Computed values

r2SCAN shifted to the HSE06 gap gives trigonal K3AgS2O8 (P-3m1) a refractive index at 589 nm (across c) of 1.60 and a refractive index at 589 nm (along c) of 1.62.